First-principles data

trivanadium tetrasulfide (V$_{3}$S$_{4}$) (No. 176), (0001) surface plane, film thickness 6.4 Å by r2SCAN meta-GGA => surface formation energy 0.93 J m-2
PtCs$_{2}$H$_{6}$ (No. 225), (1 1 0) surface plane, film thickness 6.3 Å by PET-OMat-S (machine-learned potential) => surface formation energy 0.14 J m-2
ordered Hf$_{0.5}$Zr$_{0.5}$N (No. 166), (10-10) surface plane, film thickness 3.7 Å by CHGNet 0.3.0 (machine-learned potential) => surface formation energy 1.39 J m-2
RuCoNiSi6 (Imm2), (100) surface, 5.7 Å film by r2SCAN meta-GGA (remark: doubtful: it includes the strain energy of another functional's geometry) => surface formation energy 1.64 J m-2
Nb$_{3}$TaAsP$_{3}$ (No. 8), (0 1 0) surface plane, film thickness 8.4 Å by PET-OMat-S (machine-learned potential) => surface formation energy 2.47 J m-2
ordered CdSe$_{0.5}$Te$_{0.5}$ (No. 160), (11-20) surface plane, film thickness 6.8 Å by optB88-vdW (remark: doubtful: it includes the strain energy of another functional's geometry) => surface formation energy 0.42 J m-2
Hf$_{3}$Ge$_{2}$ (No. 127), (1 0 0) surface plane, film thickness 3.6 Å by r2SCAN meta-GGA (remark: doubtful: it includes the strain energy of another functional's geometry) => surface formation energy 2.33 J m-2
L10 FePd (P4/mmm), (110) surface, 9.4 Å film by DFT (PBE) (remark: doubtful: it includes the strain energy of another functional's geometry) => surface formation energy 1.81 J m-2
InGaSbBi (No. 160), (11-20) surface plane, film thickness 9.1 Å by WC (remark: doubtful: it includes the strain energy of another functional's geometry) => surface formation energy 0.36 J m-2
SnAgAu$_{2}$ (No. 63), (1 1 0) surface plane, film thickness 10.2 Å by LDA (VWN) (remark: doubtful: it includes the strain energy of another functional's geometry) => surface formation energy 1.03 J m-2
B1 indium(III) nitride, (1 1 0) surface plane, film thickness 6.6 Å by DFT (PBE) => surface formation energy 1.32 J m-2
CuMn (No. 166), (11-20) surface plane, film thickness 9.0 Å by PET-OMat-S (machine-learned potential) (remark: not the ground state) => surface formation energy 1.74 J m-2
YNiAl (P-62m), (10-10) surface, 12.1 Å film by PET-OMat-S (machine-learned potential) => surface formation energy 1.39 J m-2
SnCdNa$_{2}$S$_{4}$ (No. 121), (0 0 1) surface plane, film thickness 13.1 Å by PET-OMat-S (machine-learned potential) => surface formation energy 0.59 J m-2
beta-manganese monoboride, (0 0 1) surface plane, film thickness 4.1 Å by r2SCAN meta-GGA (remark: doubtful: it includes the strain energy of another functional's geometry) => surface formation energy 3.39 J m-2
AlInPAs (No. 156), (11-20) surface plane, film thickness 10.3 Å by DFT (PBE) => surface formation energy 0.45 J m-2
ordered Ta$_{0.5}$Nb$_{0.5}$ (No. 67), (0 1 0) surface plane, film thickness 7.0 Å by PW91 (remark: doubtful: it includes the strain energy of another functional's geometry) => surface formation energy 2.20 J m-2
MnP-type palladium monogermanide, (0 0 1) surface plane, film thickness 12.4 Å by DFT (PBEsol) => surface formation energy 1.44 J m-2
In$_{2}$Zn (No. 140), (1 0 1) surface plane, film thickness 8.7 Å by PET-OMat-S (machine-learned potential) => surface formation energy 0.39 J m-2
N-phase sodium niobium oxide, (11-20) surface plane, film thickness 10.8 Å by PET-OMat-S+D3(BJ) (machine-learned potential) => surface formation energy 1.07 J m-2
lithium iron arsenide (LiFeAs) (No. 129), (1 0 0) surface plane, film thickness 5.7 Å by revPBE (remark: doubtful: it includes the strain energy of another functional's geometry) => surface formation energy 1.02 J m-2
B1 silver(I) chloride, (0 0 1) surface plane, film thickness 13.6 Å by r2SCAN meta-GGA => surface formation energy 0.23 J m-2
Nb$_{2}$S$_{5}$ (No. 59), (0 1 0) surface plane, film thickness 7.5 Å by r2SCAN meta-GGA (remark: doubtful: it includes the strain energy of another functional's geometry) => surface formation energy 0.43 J m-2
sodium thallide (NaTl) (No. 221), (1 1 0) surface plane, film thickness 10.9 Å by MACE-MPA-0 (machine-learned potential) => surface formation energy 0.25 J m-2
pyrite-type palladium diantimonide, (1 1 1) surface plane, film thickness 7.5 Å by DFT (PBE) (remark: doubtful: it includes the strain energy of another functional's geometry) => surface formation energy 0.88 J m-2
α-cristobalite SiO2 (P43212), (100) surface, 7.6 Å film by r²SCAN+D3(BJ) (remark: doubtful: it includes the strain energy of another functional's geometry) => surface formation energy 0.61 J m-2 [expt.: SiO2 (amorphous): mean surface energy 0.26 J/m² (siloxane (Si-O-Si) surface)]
CrP (P63/mmc), (11-20) surface, 9.1 Å film by DFT (PBEsol) (remark: doubtful: it includes the strain energy of another functional's geometry) => surface formation energy 2.17 J m-2
WTiSi$_{4}$ (No. 22), (1 1 0) surface plane, film thickness 4.0 Å by PET-OMat-S (machine-learned potential) (remark: doubtful) => surface formation energy 1.84 J m-2
ordered Ta$_{0.25}$Nb$_{0.75}$O$_{2}$ (No. 65), (1 0 0) surface plane, film thickness 10.4 Å by DFT (PBEsol) => surface formation energy 0.97 J m-2
hafnium mononitride (HfN) (No. 186), (11-20) surface plane, film thickness 5.2 Å by DFT (PBE) (remark: doubtful: it includes the strain energy of another functional's geometry) => surface formation energy 1.18 J m-2
orthorhombic lanthanum lutetium oxide, (0 0 1) surface plane, film thickness 8.7 Å by DFT (PBEsol) => surface formation energy 1.14 J m-2
molybdenum phosphide (MoP) (No. 194), (10-10) surface plane, film thickness 5.5 Å by DFT (PBEsol) => surface formation energy 1.81 J m-2